Simulation summary

With r²SCAN, we obtain for one impact of a neutral 25 eV Kr atom on (2×1)-reconstructed silicon (100) surface with one bromine atom bonded to each dimer atom (normal incidence, impact parameter 0.93 Å to Br (2.1 Å above the top) and 0.70 Å to Si (at the top), slab at 0 K, at the instant of peak force on the projectile) (remark: not checked against measurements; one trajectory, not a mean) a potential energy (relative to the slab at rest and the projectile far away) of 10.75 eV.